First-principles data

HSE predicts that tetragonal HgZn3Te4 [I-42m, No. 121] has a computed min. direct gap of 1.63 eV.
AMSET without the carriers' screening of phonons (r2SCAN's bands fitted to HSE06's, with spin-orbit coupling) gives tetragonal Al2GeTe [I-42d, No. 122] a relative contribution of polar optical phonons to electron scattering in the pure crystal at 600 K of 89 %, a ratio of the maximum n-type power factor along the best axis to the worst-axis power factor at the same carrier concentration (AMSET, 600 K) of 1.7, an AMSET power factor at 600 K and optimal electron doping along the most favourable axis of 36.9 μW/(cm K²), an electrical conductivity at an electron concentration of 10¹⁹ cm⁻³ and 600 K (AMSET) of 98 S/cm and an AMSET-calculated mobility at 600 K for an electron concentration of 10¹⁹ cm⁻³ of 61 cm²/(V s).
an independent-particle absorption spectrum (r2SCAN, shifted to HSE06's gap) gives orthorhombic Sc2Mo3O12 [Pbcn, No. 60] a computed blueshift of the optical absorption onset from the electronic band gap of 0.12 eV, a birefringence at 589 nm of 0.011 and a RI at 589 nm of 1.90.
r2SCAN+U gives rhombohedral Mg4VO5 [R-3m, No. 166] (temperature: 300) a 4ph share of the scattering rate of heat-carrying phonons (r2SCAN+U, 300 K) of 11.32 % and a phonon mean free path at 50% cumulative lattice thermal conductivity at 300 K (BTE, r2SCAN+U) of 22.6 nm.
r2SCAN with independent particles and r2SCANh's gap, at 589 nm predicts that rhombohedral KInO2 [R-3m, No. 166] (gap: own, wavelength: 589, thickness: 500) has a n at 589 nm (for ħω < direct E_g) of 1.91 and a refractive-index anisotropy Δn at 589 nm (when below the direct energy gap) of 0.081.
r²SCAN predicts that hexagonal GdCdSn [P6_3/mmc, No. 194] has a largest site-resolved magnetic moment of 7.18 μB, a spontaneous magnetization of 0.00 T, an abs((N_↑ − N_↓)/(N_↑ + N_↓)) at E_F of 0.00 % and a lowest energy among non-FM spin configurations, referenced to FM of -13 meV per magnetic atom.
HSE gives cubic BaSrMgTeO6 [F-43m, No. 216] a computed bandgap of 4.34 eV.
r²SCAN predicts that orthorhombic Na2HgF6 [Pnnm, No. 58] has a formation enthalpy of -1.91 eV atom⁻¹.